Formula & Space group & Theory & Formation energy [eV/atom] \\
\hline
Fe-Co-Pt-Ni compound FeCoPtNi & Pmmm, no. 47 & DFT (LDA) & -0.11 \\